First-principles data

compound	case	method	remark	log10[uptake rate on Mo(110) / uptake rate on SiO$_{2}$] at 150 °C	log10[uptake rate on Mo(110) / uptake rate on SiO$_{2}$] at 250 °C	log10[uptake rate on Mo(110) / uptake rate on SiO$_{2}$] at 350 °C
pair of bare Mo(110) and, as its reference, amorphous SiO$_{2}$ with 4.1 OH/nm²	initial uptake of Mo(CO)6 after the inhibitor 2,2,6,6-tetramethyl-3,5-heptanedione (enol) (100 Pa; a layer with a one-molecule gap in each cell wherever it stays), precursor at 10 Pa	transition-state theory on optB88-vdW//r2SCAN+rVV10 (no better than guessing on published processes)	r2SCAN+rVV10 missed its lab check on sticking probabilities; first steps on ideal surfaces, not a film's selectivity; one patch of a glass that a learned potential made; the slab has a lower form; this approach missed its lab check on selectivity; uptake on Mo(110) may be too high; uptake on SiO2 is rough	7.1	9.0	8.3